Calculated properties

interstitial H near the interface of nitrided SiO2 on the polar faces of 4H-SiC, 4.9 Å into the 4H-SiC from interface 1, the Si face, (0001), of 4H-SiC against nitrided SiO2, bonded to 1 C + 1 Si at charge +1, bonded to 4 Si at charge -1
functional: HSE06
remark: one site in one model; a metastable level; this method missed its lab check; includes rebonding
Franck–Condon level for 0 → +1 above the valence band top of 4H-SiC: -0.20 eV
relaxation energy after the vertical transition from charge 0 to +1: 2.55 eV
ΔQ (+1/0): 2.1 amu^½ Å

an O vacancy near the interface of Al2O3 on 4H-SiC(0001), 2.9 Å into the amorphous Al2O3 from interface 1, the Si face, (0001), of 4H-SiC against Al2O3, at a site bonded to 3 Al
functional: HSE06
remark: one site in one model; a metastable level; this method missed its lab check; includes rebonding
Franck–Condon level for +1 → 0 above the valence band top of 4H-SiC: 2.32 eV
relaxation energy after the vertical transition from charge +1 to 0: 1.41 eV
Franck–Condon level for 0 → +1 above the valence band top of 4H-SiC: -0.24 eV
relaxation energy after the vertical transition from charge 0 to +1: 1.14 eV
ΔQ (+1/0): 4.3 amu^½ Å